Simulation summary

a Si dangling bond (backed by two C and one N) with added OH near the interface of nitrided SiO2 on 4H-SiC(11-20) (0.7 Å on the 4H-SiC side of interface 2) was studied in HSE06 (remark: one site in one model; the site was built around H, so may be tight; a lower structure may be missing; its depth differs with its charge; not checked against measurements), where its passivation reaction energy (negative if exothermic) exchanging atoms with O2 molecules and H2 molecules (Fermi level at mid-gap of 4H-SiC) equals -4.98 eV and its passivation reaction energy (negative if exothermic) from H2O, releasing 1/2 H2, Fermi level at mid-gap of 4H-SiC equals -2.36 eV. a Si dangling bond (backed by one Ge, one O and one Si) with added OH near the interface of HfO2/SiO2 on Si0.5Ge0.5(001) strained to Si (d = 0.4 Å from interface 4 into Si0.5Ge0.5, lower Si0.5Ge0.5(001)/SiO2 interface) was studied in HISS (remark: one site in one model; the site was built around H, so may be tight; a lower structure may be missing; not checked against measurements), where its passivation reaction energy (exothermic negative), exchanging atoms with O2 and H2 gas molecules, Fermi level at mid-gap of Si0.5Ge0.5 equals -5.04 eV and its passivation reaction energy (negative if exothermic) from H2O, releasing 1/2 H2, Fermi level at mid-gap of Si0.5Ge0.5 equals -2.28 eV.